Calculations on ZrTa3AlSn (Aem2) (1 + 1 superlattice) with r²SCAN yield a mean interatomic distance between aluminum and its 10 nearest neighbouring atoms of 2.752 Å.